CsK2Au3Bi2 (R-3m, No. 166) / r²SCAN+rVV10 / 5p-projected electron count per Cs site in the occupied bands: 6.0 / band center ε_5p − E_VBM of occupied Cs states: -9.25 eV / 3p-projected electron count per K site in the occupied bands: 6.0 / band center ε_3p − E_VBM of occupied K states: -14.70 eV / 5d-projected electron count per Au site in the occupied bands: 9.8 / band center ε_5d − E_VBM of occupied Au states: -3.58 eV
Cs4Pu3Si4O17 (P1, No. 1) / r²SCAN+U / 3p-projected electron count per Si site in the occupied bands: 0.9 / band center ε_3p − E_VBM of occupied Si states: -4.43 eV / 2p-projected electron count per O site in the occupied bands: 4.9 / band center ε_2p − E_VBM of occupied O states: -2.68 eV
LiCaAlH6 (P-31c, No. 163) / DFT (r2SCAN) / 3p-projected electron count per Al site in the occupied bands: 2.1 / band center ε_3p − E_VBM of occupied Al states: -2.90 eV / 1s-projected electron count per H site in the occupied bands: 1.4 / band center ε_1s − E_VBM of occupied H states: -2.13 eV
ordered ScMg2.5Zn0.5 (Amm2, No. 38) / DFT (r2SCAN) / 3d-projected electron count per Sc site in the occupied bands: 2.3 / scandium 3d band centre (filled states only, Fermi level at zero): -1.02 eV / 3d-projected electron count per Zn site in the occupied bands: 10 / zinc 3d band centre (filled states only, Fermi level at zero): -7.03 eV